DFT results

Compound	Space group	Functional	Result
Mg3Zn3Se5Te	P3m1, #156	GGA-PBEsol	lowest optical phonon at the zone centre (negative if imaginary) 25.48 cm⁻¹
ZnCP2	C2/m, #12	r2SCAN+rVV10	formation energy 0.53 eV per atom
Sr2IrGe	R3m	SevenNet-0 (machine-learned potential)	volume 34.1 Å³ per atom
Li2HgSiTe4	I-42m, #121	r2SCAN+D4	formation energy -0.53 eV per atom